Calculated properties

crystal  symmetry  case  functional  remark  result
Ca2GdO3  P-3m1, #164  Al(i)  DFT (r2SCAN)  -  voltage for one added Al atom -1.34 V; volume that one added Al atom takes up 137.5 Å³; change of the cell's net moment with one Al atom added 0.99 μB
Zn2SiO4  Pbca  interstitial Al  DFT (r2SCAN)  with one Zn atom pushed out of its site, may include the filling of a band  voltage for one added Al atom -0.41 V
yttrium ruthenate  Fd-3m, #227  Al(i)  DFT (r2SCAN)  -  voltage for one added Al atom 0.54 V; volume that one added Al atom takes up 9.8 Å³; change of the cell's net moment with one Al atom added 1 μB
Na2SrMnV2O8  P21/c, #14  Al(i)  r2SCAN+U  -  voltage for one added Al atom 0.11 V; volume that one added Al atom takes up 12.5 Å³; change of the cell's net moment with one Al atom added 1 μB